First-principles data

formula & system & functional & remark & energy of the substitutional Al above the most stable state of Al there [eV] & energy of the pair of substitutional Al and a vacancy on Cu sites above the most stable state of Al there [eV] & energy of the Al interstitial or interstitialcy above the most stable state of Al there [eV] \\
\hline
Al diffusion along the coincidence interface of Cu(111) with Ta-terminated WC-type TaN(0001) & 4:3 heterointerface supercell, azimuthal angle 30°, misfit strain of -0.6% and -0.6% accommodated in TaN & r²SCAN & this method missed its lab check; an idealized interface & 0.00 & 0.59 & 0.87 \\